1. Ge₄S₂SeTe in Cm, No. 8: DFT-PBEsol avg. NN distance at the Ge site (6 neighbors) 2.815 Å
2. AgZnAsO₄ in I-4, No. 82: DFT-PBEsol (remark: without LO-TO splitting) highest optical phonon frequency at Γ 788 cm-1